First-principles data

r2SCAN gives a (010) slab of MoW4Ta (P21/m, monoclinic) (film thickness 8.9 Å) a work function of 4.8 eV.
HSE12 predicts that a (11-20) slab of Mg2SrF6 (P-31m, trigonal) (film thickness 10.5 Å) has a calculated smallest direct gap of 8.788 eV.
HSE06 predicts that Ga substituting for Si in ZrSiO4 (I41/amd) (1 in 6) has a substitution energy of 7.0 eV.
HSE06 gives a thin film exposing the (001) face of SnTiZr (roughly 8 angstroms thick, using the ordered phase's crystallographic axes) a largest spin moment on one atom of 1.151 μB.
HSE06 predicts that orthorhombic neptunium has a calculated band gap of 0.0 eV. As measured, Np (Pnma) has a band gap of 0 eV (a metal, no gap).
r2SCAN gives the (001) surface of Hf2TiNi2 (Immm) (4.2 Å film) a surface energy of 2.4 J/m2.
LDA gives a (001) slab of B1 scandium arsenide (film thickness 13.5 Å) a work function of 4.6 eV.
HSE06 gives a (010) slab of titanium monotelluride (Pnma, orthorhombic) (film thickness 11.0 Å) (remark: doubtful: it includes the strain energy of another functional's geometry) a surface energy of 0.8 J/m2.
HSEsol gives Pb4Ru4YLa3Si4 (Cm, monoclinic) a density of states within about 0.4 eV of the Fermi level of 0.290 states/eV per atom and an energy of mixing from LaRuPbSi and YRuPbSi in the P21/m structure of 5.269 meV/atom.
r2SCAN predicts that TaCr2MnO8 (Cmmm, orthorhombic) (remark: not the ground state) has a net magnetic moment of 0.7 μB/atom.
HSE06 predicts that neutral Mo_{Co} in Ni2CoMoSi5 (I-4m2, tetragonal) (45-atom host supercell, chemical potentials taken from the elemental phases) (remark: doubtful: it includes the strain energy of another functional's geometry) has a formation energy of 1.6 eV.
HSE06 gives a sheet of MgMn2Cl6 (C2/m) (1 layer) (remark: not the ground state; doubtful: it includes the strain energy of another functional's geometry) a formation energy of -1.8 eV/atom.
HSE06 predicts that ordered Ba0.75Sr0.25O (Cmmm, orthorhombic) has a lattice constant a of 7.706 Å, a lattice constant b of 10.89 Å and a lattice constant c of 3.847 Å.
WC predicts that Pb_{Ag} in IrAg2F6 (P-31m, trigonal) (x_Pb = 25%) has a density of states within about 0.4 eV of the Fermi level of 0.716 states/eV per atom, a spin polarisation near the Fermi level of -21.27 %, a net spin moment of the cell of 0.988 μB and a largest spin moment on one atom of 0.326 μB.
PBEsol gives a (100) slab of Ga2AgRh2 (P4/mbm, tetragonal) (film thickness 7.1 Å) a work function of 4.6 eV.
HSE06 gives neutral Vac_{Ni} in Al3NiPtRu (P4mm, tetragonal) (24-atom host supercell, chemical potentials taken from the elemental phases) (remark: doubtful: it includes the strain energy of another functional's geometry) a formation energy of 1.6 eV.